DFT results

Task: estimate the DFT-r2SCAN result for an In atom (bonded to 5 O; 3.85 Å from the defect) at an O vacancy holding one H (charge -1; as H on metal; the missing O was bonded to 4 In; nearest metals In at 1.7 Å, In at 2.3 Å, In at 2.4 Å, In at 2.7 Å and In at 3.2 Å) in amorphous InGaO_x (In/Ga = 3/1) (remark: such values missed their lab check, which had only other elements; a learned potential made the glass; it may ionize in a larger cell; metals trap two of the electrons, and in HSE06 such forms are almost never as stable as charge +1).
Answer: quadrupole coupling C_Q of ¹¹⁵In 347 MHz and field-gradient asymmetry η 0.15

Q: What does transition-state theory with Eckart tunneling on PBE0-D3(BJ)//ωB97X-D3(BJ) give for the gas-phase ligand-exchange reaction WO2Cl2 + SiH(CH3)3 → WH(O)2Cl + SiCl(CH3)3 (remark: not checked against measurements)?
A: The log10 of the rate constant in cm³ molecule⁻¹ s⁻¹ (100 °C, high-pressure limit) is -24.5, the log10 of the rate constant in cm³ molecule⁻¹ s⁻¹ (200 °C, high-pressure limit) is -22.5, the log10 of the rate constant in cm³ molecule⁻¹ s⁻¹ (300 °C, high-pressure limit) is -21.2 and the log10 of the rate constant in cm³ molecule⁻¹ s⁻¹ (400 °C, high-pressure limit) is -20.2.